Computed values

Crystal, Case, Functional, Remark, Result
OH-terminated amorphous HfO2 (6.7 OH nm⁻²), "reaction O-H* + Si2H6 → O-SiH2(SiH3)* + H2, A = 1.19 nm² per cell", rev-vdW-DF2//r²SCAN+rVV10, r2SCAN+rVV10 missed its lab check on barriers; one patch of a glass that a learned potential made, activation barrier (from the adsorbed state) 0.79 eV; transition-state energy (relative to the separated reactants) 0.28 eV
bare W(110) surface, "reaction C7H18NSi* + H2O → SiMe3(NEt2) + OH* at a full inhibitor layer of (diethylamino)trimethylsilane (bound by SiMe3(NEt2) → SiC7H18N* + ½ H2; 2.0 per nm²), A = 1.48 nm² per cell", r²SCAN+rVV10, this method missed its lab check on layers' densities and losses, "activation barrier (from the adsorbed state) 0.99 eV; transition-state energy (relative to the separated reactants) 0.67 eV; reaction energy (from the separated reactants to the adsorbed products) -0.81 eV; reaction energy (from the separated reactants to the separated products) 0.07 eV; reaction energy (from the separated reactants to the separated products, with the surface annealed) -0.06 eV; desorption energy of the gaseous product 0.88 eV"
"TiN(111), with a full layer of O in the places of the next N, and H on one O in three", "reaction Mo(C6H6)2 → Mo(C6H6)* + C6H6, 0.93 nm² cell, gas at 10 Pa", transition-state theory on r²SCAN+rVV10, this method missed its lab check on sticking probabilities; a lower path may exist; a structure isn't fully relaxed, Arrhenius activation energy of the reaction from the adsorbed state (250 °C) 1.75 eV; log10 of the prefactor of the reaction from the adsorbed state in s⁻¹ (250 °C) 13.5; log10 of the rate constant of the reaction from the adsorbed state in s⁻¹ (250 °C) -3.3; log10 of the reverse rate constant in s⁻¹ (250 °C) 2.3; log10 of the reaction probability per collision (250 °C) -11.4
OH-terminated amorphous SiO2 (4.1 OH nm⁻²), "reaction O-H* + MoCl5 → O-MoCl4* + HCl at a full inhibitor layer of benzoic acid (bound by PhCOOH + OH* → C7H5O2* + H2O; 3.4 per nm²), less one molecule per cell,, 1.45 nm² surface unit cell, gas-phase pressure of 10 Pa", transition-state theory on rev-vdW-DF2//r²SCAN+rVV10, not checked against measurements; one patch of a glass that a learned potential made; the slab has a lower form; with estimated vibrations, "log10 of the net rate per site in s⁻¹, ignoring competing reactions (250 °C) -6.1; log10 of the net rate per site in s⁻¹, ignoring competing reactions (400 °C) -5.1; log10 of the net rate per site in s⁻¹, ignoring competing reactions (550 °C) -4.4"
bare Ru(0001) surface, "reaction HfCl4 → HfCl3* + Cl* at a full inhibitor layer of 1-hexene (bound by BuCHCH2 → C6H11* + ½ H2; 4.4 per nm²), 1.57 nm² surface unit cell, gas-phase pressure of 10 Pa", transition-state theory on optB88-vdW//r²SCAN+rVV10, "not checked against measurements; from a constrained structure, not a true saddle; the inhibitors move aside, over an unknown barrier; the product can fall back, so it assumes a further step that takes 1 s; the top may be a constrained point on the way into the layer; with estimated vibrations", "log10 of the net rate per site in s⁻¹, ignoring competing reactions (150 °C) -10.8; log10 of the net rate per site in s⁻¹, ignoring competing reactions (250 °C) -11.2; log10 of the net rate per site in s⁻¹, ignoring competing reactions (350 °C) -11.5"
bare Cu(111) surface, "(1-ethyl-1,4-cyclohexadiene)(ethylbenzene)ruthenium adsorbed on a full inhibitor layer of pyridine (bound by pyridine → C5H4N* + ½ H2; 4.7 per nm²), less one molecule per cell,, A = 1.48 nm² per cell", rev-vdW-DF2//r²SCAN+rVV10, not checked against measurements, molecular adsorption energy (negative if bound) -0.80 eV